Simulation summary

Calculations on In2Ga2PSb3 (P3m1) with DFT-r2SCAN yield a cell parameter a of 4.357 Å, a unit-cell parameter c of 14.40 Å, a density of 5.369 g/cm^3 and an avg. NN distance rNN of 2.600 Å.
Calculations on tetragonal VNiGa2 intermetallic (P4/mmm) with DFT-r2SCAN yield a ρ0λ within the basal plane of 12.76 10⁻¹⁶ Ω m² and a ρ × λ parallel to the c axis of 10.92 10⁻¹⁶ Ω m².